ωB97M-V//r2SCAN+rVV10 predicts that the reaction O-H* + TiCp(OMe)3 → O-Ti(C5H5)(OMe)2* + MeOH (first ligand exchange) on hydroxylated anatase-phase TiO2 (001), terminal OH site density 4.7 per nm² (lateral cell area of 1.28 nm²) (remark: not checked against measurements) has an E_ads of the unreacted molecule (negative = bound) of -1.46 eV, a reaction energy from separated reactants to separated products of -0.59 eV, a reaction energy at the most stable site found, from separated reactants to separated products of -0.98 eV, a pre-desorption reaction energy, from separated reactants to adsorbed products of -1.01 eV and a desorption energy of the volatile product of 0.41 eV.